Simulation summary

Task: estimate the r²SCAN result for the Cu-Al compound CuAl<sub>2</sub> (I4/mcm, #140) (C16 phase, under uniaxial tensile stress along [110]) (remark: the structure may change to another form before the highest stress; past the first instability in r2SCAN).
Answer: interatomic distance for the most elongated Al–Al neighbor pair under 27.5% tensile strain 3.466 Å

Task: estimate the r²SCAN result for Cd substituting for Al at the Σ7 (321)[-111] symmetric tilt grain boundary in fcc Al (cadmium at an areal density of one atom per 0.30 nm² of interface, tensile loading normal to the interface at 0 K, transverse lattice held constant, 52-site bicrystal with a minimum width of 4.9 Å and interfaces 14 Å apart, strain based on the impurity-free bicrystal's length).
Answer: most-elongated Al-Al bond distance at a strain of 0% 3.00 Å and r<sub>void</sub> (largest void, to the closest nucleus) at 0% applied strain 2.2 Å